First-principles data

rev-vdW-DF2 predicts that adsorbed WO(OH) on W(110) has a shortest bond between an W atom of the adsorbate and an W atom of the surface of 2.54 Å, a shortest interfacial O–W bond, adsorbate O to surface W of 1.99 Å, a longest W-O bond length in the adsorbate of 2.04 Å and a d(O–H) in the adsorbate of 0.97 Å.